First-principles data

| Formula | Symmetry | System | Method | Result |
|---|---|---|---|---|
| CrB-type GeY (010) | - | 10.8 Å film | PBE | mean nearest-neighbour (NN) spacing 2.856 Å; film thickness (nucleus to nucleus) 8.159 Å; shortest interatomic distance 2.752 Å |
| Ga6SSe3Te2 | - | two-dimensional structure | PBEsol | mean nearest-neighbour (NN) spacing 2.442 Å; z_max − z_min of the atomic positions 4.966 Å; cell length a 6.606 Å; avg. distance from Ga to its 4 NNs 2.487 Å |
| PbS2 | I4/mcm | (100) surface, 9.1 Å film | PBEsol | mean nearest-neighbour (NN) spacing 2.367 Å; film thickness (nucleus to nucleus) 7.234 Å; shortest interatomic distance 2.067 Å |
| CuPt-ordered In0.5Ga0.5Sb (11-20) | No. 160 | 9.1 Å film | PBE | mean nearest-neighbour (NN) spacing 2.731 Å; film thickness (nucleus to nucleus) 7.748 Å; shortest interatomic distance 2.676 Å |
| ordered In0.5Ga0.5S | No. 186 | two-dimensional structure, 2 layers | PBE+D3(BJ) | mean nearest-neighbour (NN) spacing 2.443 Å; z_max − z_min of the atomic positions 12.90 Å; mean interlayer distance 7.952 Å |
| MoTi (001) | No. 11 | 5.1 Å film | PBE | mean nearest-neighbour (NN) spacing 2.433 Å; film thickness (nucleus to nucleus) 3.476 Å; shortest interatomic distance 2.433 Å |
| ordered Ga0.4Al0.6Sb (11-20) | No. 160 | 4.4 Å film | PBE | mean nearest-neighbour (NN) spacing 2.645 Å; film thickness (nucleus to nucleus) 2.801 Å; shortest interatomic distance 2.642 Å |
| ordered Hg0.5Zn0.5Se (11-20) | No. 156 | 8.5 Å film | PBE | mean nearest-neighbour (NN) spacing 2.492 Å; film thickness (nucleus to nucleus) 7.035 Å; shortest interatomic distance 2.413 Å |
| AuLiSn (11-20) | No. 194 | 9.5 Å film | PBE | mean nearest-neighbour (NN) spacing 2.806 Å; film thickness (nucleus to nucleus) 7.658 Å; shortest interatomic distance 2.717 Å |
| LiPtSc2 (110) | No. 225 | 4.7 Å film | PBE | mean nearest-neighbour (NN) spacing 2.703 Å; film thickness (nucleus to nucleus) 2.686 Å; shortest interatomic distance 2.625 Å |
| PbSSe2Sn2 (10-10) | No. 164 | 14.5 Å film | PBEsol | mean nearest-neighbour (NN) spacing 2.783 Å; film thickness (nucleus to nucleus) 13.44 Å; shortest interatomic distance 2.665 Å |
| CdMnTe3Zn (010) | No. 44 | 8.8 Å film | PBEsol | mean nearest-neighbour (NN) spacing 2.645 Å; film thickness (nucleus to nucleus) 7.109 Å; shortest interatomic distance 2.587 Å |
| BP | P-6m2 | sheet, 2 layers | rev-vdW-DF2 | mean nearest-neighbour (NN) spacing 1.855 Å; z_max − z_min of the atomic positions 3.643 Å; mean interlayer distance 3.629 Å |
| gamma-CMo (11-20) | No. 187 | 4.3 Å film | PBEsol | mean nearest-neighbour (NN) spacing 2.062 Å; film thickness (nucleus to nucleus) 2.668 Å; shortest interatomic distance 2.023 Å |
| MgP2SnS6 | C2 | sheet, 2 layers | r2SCAN+rVV10 | mean nearest-neighbour (NN) spacing 2.176 Å; z_max − z_min of the atomic positions 9.937 Å; mean interlayer distance 6.571 Å |
| SeTe5W3 | - | two-dimensional structure | PBEsol | mean nearest-neighbour (NN) spacing 2.629 Å; z_max − z_min of the atomic positions 3.701 Å; cell length a 5.987 Å; avg. distance from Te to its 3 NNs 2.712 Å; avg. distance from Se to its 3 NNs 2.525 Å |
| AuMg | - | film with its surfaces parallel to the (110) planes, about 9 Å thick, with Zn for the outermost Mg | PBEsol | mean nearest-neighbour (NN) spacing 2.730 Å; z_max − z_min of the atomic positions 6.746 Å; first-neighbor distance from a substitutional site to the film's host atoms 2.742 Å |
| InP (110) | - | 8.4 Å film | PBEsol | mean nearest-neighbour (NN) spacing 2.520 Å; film thickness (nucleus to nucleus) 6.731 Å; shortest interatomic distance 2.510 Å |
| VCl3 | R-3 | sheet, 2 layers | PBE+D3(BJ) | mean nearest-neighbour (NN) spacing 2.372 Å; z_max − z_min of the atomic positions 8.550 Å; mean interlayer distance 5.810 Å |
| D019 Ir3W (0001) | - | 4.4 Å film | r2SCAN | mean nearest-neighbour (NN) spacing 2.562 Å; film thickness (nucleus to nucleus) 2.107 Å; shortest interatomic distance 2.562 Å |
| Co3Mn (110) | No. 47 | 6.1 Å film | PBE | mean nearest-neighbour (NN) spacing 2.435 Å; film thickness (nucleus to nucleus) 4.913 Å; shortest interatomic distance 2.404 Å |
| Cs2FI (100) | No. 127 | 8.7 Å film | PBEsol | mean nearest-neighbour (NN) spacing 3.025 Å; film thickness (nucleus to nucleus) 6.895 Å; shortest interatomic distance 2.743 Å |
| RuPdGe2 | P21 | (100) surface, 4.9 Å film | PBE | mean nearest-neighbour (NN) spacing 2.500 Å; film thickness (nucleus to nucleus) 3.018 Å; shortest interatomic distance 2.500 Å |
| NbO5V (010) | No. 8 | 3.7 Å film | PBE | mean nearest-neighbour (NN) spacing 1.744 Å; film thickness (nucleus to nucleus) 2.745 Å; shortest interatomic distance 1.611 Å |
| OZn (100) | No. 136 | 5.6 Å film | LDA | mean nearest-neighbour (NN) spacing 1.843 Å; film thickness (nucleus to nucleus) 3.094 Å; shortest interatomic distance 1.829 Å |
| MoSSe | No. 12 | two-dimensional structure, 1 layer | r2SCAN+D3(BJ) | mean nearest-neighbour (NN) spacing 2.440 Å; z_max − z_min of the atomic positions 3.420 Å; cell length a 3.237 Å; b-axis length 5.594 Å |
| RhCo | R-3m | (11-20) surface, 5.2 Å film | PBEsol | mean nearest-neighbour (NN) spacing 2.449 Å; film thickness (nucleus to nucleus) 3.846 Å; shortest interatomic distance 2.411 Å |
| K2PtC2 | - | (11-20) film, about 10 Å thick (on the ordered crystal's own axes), with Na for the outermost K | PBEsol | mean nearest-neighbour (NN) spacing 1.973 Å; z_max − z_min of the atomic positions 6.873 Å; first-neighbor distance from a substitutional site to the film's host atoms 2.512 Å |
| IrRh2Sn (100) | No. 139 | 7.9 Å film | PBEsol | mean nearest-neighbour (NN) spacing 2.686 Å; film thickness (nucleus to nucleus) 6.279 Å; shortest interatomic distance 2.656 Å |
| Mg2CdZn2Te5 | Imm2 | (010) surface, 4.4 Å film | r2SCAN | mean nearest-neighbour (NN) spacing 2.653 Å; film thickness (nucleus to nucleus) 3.335 Å; shortest interatomic distance 2.560 Å |
| Cs2Ni3Se4 (110) | No. 69 | 5.4 Å film | PBE | mean nearest-neighbour (NN) spacing 2.565 Å; film thickness (nucleus to nucleus) 5.453 Å; shortest interatomic distance 2.194 Å |
| Li2Sn5 (100) | No. 127 | 15.2 Å film | PBEsol | mean nearest-neighbour (NN) spacing 2.974 Å; film thickness (nucleus to nucleus) 13.89 Å; shortest interatomic distance 2.886 Å |